First-principles data

tetragonal Al$_{3}$In$_{2}$P$_{5}$ [I$\bar{4}$m2] by GGA-PBEsol (remark: without LO-TO splitting) → highest Γ-point phonon frequency 441 cm⁻¹
orthorhombic PdV [Pmma], uniaxially strained by -0.75% along [100] by MEAM (force field) (remark: without LO-TO splitting) → highest Γ-point phonon frequency 260 cm⁻¹
orthorhombic SSe$_{2}$Sr$_{3}$ [Immm] by PET-OMat-S (machine-learned potential) (remark: without LO-TO splitting) → highest Γ-point phonon frequency 194 cm⁻¹
cubic vanadium metal [Pm$\bar{3}$n] by GGA-PBEsol (remark: without LO-TO splitting) → highest Γ-point phonon frequency 326 cm⁻¹
NaCuInGaTe4 [I-4], on the lattice of AgCuInGaTe4 by PET-OMAD-S (machine-learned potential) (remark: without LO-TO splitting) → highest Γ-point phonon frequency 222 cm⁻¹
Cd3SnS3Te [R3m], on the lattice of Cd3ZnS3Te by r²SCAN (remark: without LO-TO splitting) → highest Γ-point phonon frequency 292 cm⁻¹
rhombohedral CdF$_{6}$Pb [R$\bar{3}$] by PBEsol+D3 (remark: without LO-TO splitting) → highest Γ-point phonon frequency 498 cm⁻¹
Sc2SiGeSe6 [R3] by LDA (remark: without LO-TO splitting) → highest Γ-point phonon frequency 456 cm⁻¹
kesterite Ag$_{2}$S$_{4}$SiZn by r²SCAN (remark: without LO-TO splitting) → highest Γ-point phonon frequency 496 cm⁻¹
rhombohedral Cd$_{5}$SSe$_{5}$Zn [R3], (0001) biaxial strain, ε$_{∥}$ = +1%, ε$_{⊥}$ = 0 by GGA-PBEsol (remark: without LO-TO splitting) → highest Γ-point phonon frequency 263 cm⁻¹
orthorhombic Ce$_{2}$CuO$_{4}$ [Cmce] by GGA-PBEsol (remark: without LO-TO splitting) → highest Γ-point phonon frequency 595 cm⁻¹
orthorhombic As$_{2}$SSc$_{3}$ [Immm], -3% biaxial strain parallel to (100) by HSE (remark: without LO-TO splitting) → highest Γ-point phonon frequency 330 cm⁻¹
trigonal Ta$_{5}$W [P$\bar{3}$m1], P = 16 GPa by SevenNet-l3i5 (machine-learned potential) (remark: without LO-TO splitting) → highest Γ-point phonon frequency 196 cm⁻¹
omega-phase titanium, ε = +1.5% along [0001], all other strain components zero by GFN1-xTB (tight binding) (remark: without LO-TO splitting) → highest Γ-point phonon frequency 279 cm⁻¹
Ba5AsP7 [Cm] by GGA-PBEsol (remark: without LO-TO splitting) → highest Γ-point phonon frequency 422 cm⁻¹
orthorhombic titanium trisulphide [Cmcm], +0.75% biaxial strain parallel to (010) by r2SCAN+D3(BJ) (remark: without LO-TO splitting) → highest Γ-point phonon frequency 572 cm⁻¹ [experiment: unstrained TiS3 (P21/m): highest zone-centre phonon 559 cm⁻¹ (Ag diatomic S-S stretch, Raman)]